substitutional Zn on the Ir site at the Σ3 (111)[1-10] symmetric tilt grain boundary of CsCl-type IrAl (Ir-site substitution at the site of greatest compression, GB area per solute 0.62 nm²) was studied in DFT-r2SCAN (remark: not checked against measurements), where its segregation energy from a substitutional site in bulk IrAl (negative if bound) equals -0.31 eV.